Calculated properties

crystal	system	functional	remark	segregation energy from a substitutional site in bulk Mo (negative if bound) [eV]
aluminum at the coincidence-lattice interface of molybdenum (110) with the nitrogen-terminated (0001) face of WC-type TaN	solute in place of Mo, 3.1 Å away from the interface plane, areal density one solute per 1.05 nm², 15:14 cell matching, rotation angle 0.4°, TaN in-plane strains of 1.4% and -0.7%	r²SCAN	not checked against measurements; an idealized interface, with no sites tried inside the TaN	-0.11
Sb at the bcc Mo Σ5 (310)[001] symmetric tilt GB	replacing the least crowded molybdenum atom, one solute atom for every 0.78 nm²	r²SCAN	this method missed its lab check	-0.81